Simulation summary

[HSE06@PBE] BaSrF2Cl2 [Imma, orthorhombic]: computed minimum direct band gap = 7.103 eV
[HSE06@PBE] InBN2 [P-4m2, tetragonal], uniaxial strain ε = +0.5% along [110]: computed minimum direct band gap = 1.783 eV
[GW (G0W0@PBE)] Ga2PAs [R3m]: computed minimum direct band gap = 1.601 eV; vs experimental value: GaP0.5As0.5 (alloy, F-43m): smallest direct gap = 2.04 eV (polycrystal, 1e+17 carriers per cm³, 300 K, electroreflectance)
[LDA] ordered Sn0.5Ge0.5Se, two-dimensional (2D) nanosheet: computed minimum direct band gap = 1.134 eV